crystal; system; functional; remark; result
reaction Mo(Cp)* → Mo* + (Cp)* on Mo(110) precovered with 10.7 O per nm²; 1.12 nm² surface supercell; optB88-vdW//rev-vdW-DF2; "the same calculation in rev-vdW-DF2 missed its lab check on clean surfaces' barriers; the layer has a lower arrangement that the search missed; the saddle has no imaginary mode on a rigid slab; the layer rearranges into a higher form than its reference, and a lower one may exist; DFT didn't follow the whole path"; forward barrier Ea,fwd, referenced to the adsorbed reactant 2.87 eV
SiHCl* → SiCl* + H* on W(110); -; rev-vdW-DF2; this method missed its lab check; forward barrier Ea,fwd, referenced to the adsorbed reactant 0.02 eV
SiHCl3* → SiHCl2* + Cl* on the Si-terminated NbSi2(10-12) surface; -; optB88-vdW//rev-vdW-DF2; "the same calculation in rev-vdW-DF2 missed its lab check; the path may rise further; only an estimate, as no saddle converged"; "forward barrier Ea,fwd, referenced to the adsorbed reactant 0.14 eV; apparent activation energy relative to the gas-phase reactant -0.37 eV"
elementary step SiBr4* → SiBr3* + Br* on the Si-terminated (210) surface of TiSi (cell with b < c < a); -; rev-vdW-DF2; "this method missed its lab check; the saddle is mainly another motion than the bond's breaking"; "forward barrier Ea,fwd, referenced to the adsorbed reactant 0.17 eV; apparent activation energy relative to the gas-phase reactant -0.62 eV"
BCl2* → BCl* + Cl* on Rh(211); -; RPBE//rev-vdW-DF2; the top lies below the separated reactants or products; forward barrier Ea,fwd, referenced to the adsorbed reactant -0.01 eV
reaction Sc(Cp)* → Sc(cyclo[CCHCHCHCH])* + H* on Al/Sc-terminated Al3Sc(111); -; rev-vdW-DF2; this method missed its lab check; forward barrier Ea,fwd, referenced to the adsorbed reactant 1.15 eV
surface reaction CHCHCHCHCH(a) → CHCHCH(a) + C2H2(a) on Si-terminated MnP-structured RhSi(011) (axes b < a < c); -; RPBE//rev-vdW-DF2; -; forward barrier Ea,fwd, referenced to the adsorbed reactant 1.08 eV
reaction Ti(CH3)(Cp)* → Ti(CH3)* + (Cp)* on N/Ti-terminated TiN(100); -; RPBE//rev-vdW-DF2; only an estimate, as no saddle converged; forward barrier Ea,fwd, referenced to the adsorbed reactant 2.66 eV
C4* (star) → CCC* + C* on Ir(211); star-C4: three bare carbon atoms around a fourth; r²SCAN+rVV10//rev-vdW-DF2; "the same calculation in rev-vdW-DF2 missed its lab check; the surface itself rearranges"; forward barrier Ea,fwd, referenced to the adsorbed reactant 0.69 eV
the reaction SiH3OC(CF3)(CHC(CF3)(O))* → hfac* + SiH3* on Cu(111); hfac: hexafluoroacetylacetonate; r²SCAN+rVV10//rev-vdW-DF2; "the same calculation in rev-vdW-DF2 missed its lab check; it probably has a faster way to split"; "forward barrier Ea,fwd, referenced to the adsorbed reactant 0.59 eV; apparent activation energy relative to the gas-phase reactant -0.90 eV"
elementary step TiI4* + * → TiI3* + I* on C54-TiSi2(111) with Si termination; -; optB88-vdW//rev-vdW-DF2; "the same calculation in rev-vdW-DF2 missed its lab check; the saddle has no imaginary mode on a rigid slab; the saddle is mainly another motion than the bond's breaking"; "forward barrier Ea,fwd, referenced to the adsorbed reactant 0.02 eV; apparent activation energy relative to the gas-phase reactant -1.42 eV"
CoI2* → CoI* + I* on the Si-terminated CoSi2(111) surface; -; rev-vdW-DF2; this method missed its lab check; forward barrier Ea,fwd, referenced to the adsorbed reactant 0.37 eV